Relaxed structures from a DFT study of the aqueous cleavage of the P-O bond of PO(OH)2-OPO(OH)2 (a cluster model of phosphosilicate glass) by HF; 3 further explicit waters

They can include metastable forms and fragments. Learned potentials proposed many of the starting structures.

The products' complex (1 F, 11 H, 10 O and 2 P atoms, singlet), relaxed in B3LYP-D4 in a continuum of water:
24
pbc="F F F"
O 1.746 1.574 0.821
P 0.864 1.23 -0.436
O -0.629 1.622 -0.12
O 1.355 2.314 -1.444
O 1.002 -0.182 -0.891
P -1.641 -1.467 1.577
O -0.203 -1.877 2.006
O -1.875 -0.007 1.497
O -2.042 -2.331 0.372
F -2.562 -2.068 2.703
O 1.348 -0.003 2.94
O 0.593 2.065 -3.901
O -0.94 -1.755 -1.767
H -1.122 0.983 0.483
H 1.037 2.204 -2.405
H 0.379 -1.151 2.409
H -1.569 -2.107 -0.571
H 0.943 0.495 3.671
H 1.611 0.983 1.617
H 2.177 -0.364 3.301
H -0.311 2.395 -4.037
H 0.555 1.128 -4.156
H -0.526 -2.531 -2.177
H -0.189 -1.153 -1.494
